We ran DFT (PBEsol) on tetragonal InRh$_{4}$TiMg$_{2}$ in P4/mmm, No. 123 (remark: doubtful: the average over energy may be far from the value at the Fermi level itself, and can even change the other way) and found that its density of states within about 0.2 eV of the Fermi level is 0.235 states/eV per atom.

We ran TM on hexagonal HfK$_{2}$H$_{6}$ in P-62m, No. 189 ((0001)-plane biaxial strain: +0.5%) and found that its calculated smallest direct gap is 4.263 eV.

When Rb2AgRhH6 in P-3m1 (-4.5% biaxial strain in the (0001) plane) is calculated with r²SCAN+D3(BJ)-ATM, the energy relative to the unstrained cell is 11.25 meV/atom and the mean in-plane stress, positive in tension is -2.790 GPa.

We ran optB88-vdW on orthorhombic SnAg in Cmcm, No. 63 and found that its volume is 22.7 Å³/atom.

When Be5Sc in P6/mmm is calculated with DFT (PBEsol), the density of states within about 0.2 eV of the Fermi level is 0.283 states/eV per atom, the shear modulus (Hill average) is 105.8 GPa, the Young's modulus (Hill average) is 241.0 GPa, the elastic constant C11 is 224.5 GPa, the elastic constant C12 is 66.33 GPa and the elastic constant C13 is 36.09 GPa.

We ran DFT (r2SCAN) on monoclinic Hg$_{2}$Pb$_{4}$S$_{3}$Se$_{3}$ in C2/m, No. 12 and found that its energy of formation is -0.47 eV/atom.

When orthorhombic AgFr$_{4}$Br$_{3}$ in Cmmm, No. 65 is calculated with DFT (r2SCAN), the lowest optical phonon at the zone centre (negative if imaginary) is 16.63 cm⁻¹.

We ran DFT (r2SCAN) on monoclinic TaS in Cm, No. 8 and found that its mean distance from the Ta site to its 5 nearest neighbours is 2.499 Å.

We ran DFT (r2SCAN) on tetragonal Pd$_{2}$CuV in I-4m2, No. 119 (remark: without LO-TO splitting) and found that its top optical phonon is 233 cm-1.

We ran DFT (r2SCAN) on monoclinic Zn$_{3}$PCl$_{3}$ in Pm, No. 6 and found that its calculated smallest direct gap is 2.136 eV.

When cubic Zr$_{4}$BN$_{3}$ in Pm-3m, No. 221 is calculated with DFT-LDA, the volume is 12.0 Å³/atom.

We ran HSE06+BSE on Ga3AlN4 in Amm2 (-1.5% uniaxial strain along [001]) and found that its refractive index at 589 nm with excitons is 2.384.